DFT results

Calculations on Au2Ag6Sb in #71 with PET-OMAD-S (machine-learned potential) yield a lowest Γ-point phonon frequency excluding acoustic modes (imaginary reported as negative) of 54.55 cm^-1.